{"compound": "La7RuCl12", "space_group": "R-3", "method": "r2SCAN+rVV10", "hole mass (along c) [m_e]": 2.0}
{"compound": "tetragonal Pb4CdTe5", "space_group": "I4/mmm", "method": "r2SCAN+rVV10", "hole mass (in the ab plane) [m_e]": 0.29, "hole mass (along c) [m_e]": 0.12}
{"compound": "monoclinic C14H10CdO6", "space_group": "P2/c", "method": "r2SCAN+rVV10", "hole mass (at 4° from c) [m_e]": 5.5, "hole mass (at 4° from the normal to the bc plane) [m_e]": 20, "hole mass (along b) [m_e]": 44}
{"compound": "rhombohedral K2CaMnBr6", "space_group": "R-3", "method": "r2SCAN+U+rVV10", "hole mass (in the ab plane) [m_e]": 21, "hole mass (along c) [m_e]": 7.2}
{"compound": "rhombohedral C3H12BN (borane trimethylamine complex)", "space_group": "R3m", "method": "r2SCAN+rVV10", "hole mass (in the ab plane) [m_e]": 11, "hole mass (along c) [m_e]": 2.5}
{"compound": "CeScO2Se", "space_group": "P4mm", "method": "r2SCAN", "hole mass (in the ab plane) [m_e]": 29}
{"compound": "triclinic Li11Nb12O36", "space_group": "P1", "method": "r2SCAN", "hole mass (at 3° from a) [m_e]": 4.0, "hole mass (at 5° from the normal to the ac plane) [m_e]": 14}
{"compound": "orthorhombic K2Zn5As4", "space_group": "Cmcm", "method": "r2SCAN", "hole mass (along a) [m_e]": 0.21, "hole mass (along b) [m_e]": 0.96, "hole mass (along c) [m_e]": 1.1}
{"compound": "Ba2NpMoO6", "space_group": "C2/m", "method": "r2SCAN+U", "hole mass (normal to the bc plane) [m_e]": 2.1, "hole mass (along b) [m_e]": 4.6}
{"compound": "monoclinic C12H12N2OS", "space_group": "P2_1", "method": "r2SCAN+rVV10", "hole mass (at 2° from a) [m_e]": 21}
{"compound": "BiAlO3", "space_group": "Pcca", "method": "r2SCAN", "hole mass (along b) [m_e]": 1.2, "hole mass (along a) [m_e]": 1.2, "hole mass (along c) [m_e]": 1.4}
{"compound": "monoclinic YCuSnSe3", "space_group": "P2_1/m", "method": "r2SCAN", "hole mass (along b) [m_e]": 0.83, "hole mass (at 15° from [101]) [m_e]": 4.8, "hole mass (at 18° from [10−1]) [m_e]": 6.6}
{"compound": "monoclinic AuVO4", "space_group": "Cc", "method": "r2SCAN+rVV10", "hole mass (at 4° from a) [m_e]": 1.2, "hole mass (along b) [m_e]": 4.6, "hole mass (at 4° from the normal to the ab plane) [m_e]": 7.6}
{"compound": "monoclinic KSb3O5", "space_group": "P2_1/c", "method": "r2SCAN", "hole mass (along b) [m_e]": 1.5, "hole mass (at 6° from c) [m_e]": 1.9, "hole mass (at 6° from the normal to the bc plane) [m_e]": 6.7}
{"compound": "monoclinic MnNpSe4", "space_group": "P2/m", "method": "r2SCAN+rVV10", "hole mass (at 2° from [10−1]) [m_e]": 0.52, "hole mass (along b) [m_e]": 0.87, "hole mass (at 6° from [101]) [m_e]": 4.5}
{"compound": "TlPuBr5", "space_group": "C2/c", "method": "r2SCAN+rVV10", "hole mass (at 7° from the normal to the ab plane) [m_e]": 1.5, "hole mass (along b) [m_e]": 2.5, "hole mass (at 7° from a) [m_e]": 3.2}
{"compound": "tetragonal Li2SrNb2O7", "space_group": "I4/mmm", "method": "r2SCAN", "hole mass (in the ab plane) [m_e]": 2.3, "hole mass (along c) [m_e]": 6.5}
{"compound": "FePCl8", "space_group": "Pbcm", "method": "r2SCAN+U+rVV10", "hole mass (along a) [m_e]": 1.6}
{"compound": "triclinic C8H12Cd2O11", "space_group": "P-1", "method": "r2SCAN+rVV10", "hole mass (at 14° from b) [m_e]": 3.2, "hole mass (at 14° from the normal to the bc plane) [m_e]": 5.3}
{"compound": "Na2HgGaF8", "space_group": "Cmmm", "method": "r2SCAN", "hole mass (along a) [m_e]": 6.8, "hole mass (along c) [m_e]": 20}
{"compound": "trigonal YScUO6", "space_group": "P-31c", "method": "r2SCAN", "hole mass (in the ab plane) [m_e]": 3.0, "hole mass (along c) [m_e]": 1.6}
{"compound": "orthorhombic InGaP2S8", "space_group": "P222", "method": "r2SCAN+rVV10", "hole mass (along b) [m_e]": 1.3, "hole mass (along c) [m_e]": 1.7, "hole mass (along a) [m_e]": 2.2}
{"compound": "hexagonal Nd3AgSiS7", "space_group": "P6_3", "method": "r2SCAN", "hole mass (in the ab plane) [m_e]": 1.1, "hole mass (along c) [m_e]": 4.3}
{"compound": "Li8GeO6", "space_group": "P63cm", "method": "r2SCAN", "hole mass (in the ab plane) [m_e]": 5.0, "hole mass (along c) [m_e]": 20}
{"compound": "(NH4)2SnP4O13", "space_group": "P-1", "method": "r2SCAN+rVV10", "hole mass (at 12° from b) [m_e]": 20}
{"compound": "orthorhombic TbYCr2O8", "space_group": "F222", "method": "r2SCAN+U", "hole mass (along a) [m_e]": 3.1, "hole mass (along b) [m_e]": 10, "hole mass (along c) [m_e]": 11}
{"compound": "beta-dilithium sulfate", "method": "r2SCAN", "hole mass (at 8° from c) [m_e]": 9.6, "hole mass (at 8° from the normal to the bc plane) [m_e]": 19, "hole mass (along b) [m_e]": 31}
{"compound": "orthorhombic Ag2(NO3)Br", "space_group": "Pnma", "method": "r2SCAN", "hole mass (along b) [m_e]": 1.6, "hole mass (along a) [m_e]": 4.7, "hole mass (along c) [m_e]": 7.2}
{"compound": "RbBeF3", "space_group": "P212121", "method": "r2SCAN", "hole mass (along b) [m_e]": 9.6, "hole mass (along a) [m_e]": 17, "hole mass (along c) [m_e]": 28}
{"compound": "Tl2MnCrBr6", "space_group": "I4/m", "method": "r2SCAN+U+rVV10", "hole mass (in the ab plane) [m_e]": 9.7, "hole mass (along c) [m_e]": 0.84}
{"compound": "orthorhombic NaMn2VF8", "space_group": "Cmmm", "method": "r2SCAN+U", "hole mass (along a) [m_e]": 35}
{"compound": "hexagonal Mg2Ni3O8", "space_group": "P6_3mc", "method": "r2SCAN+U", "hole mass (in the ab plane) [m_e]": 3.2, "hole mass (along c) [m_e]": 5.6}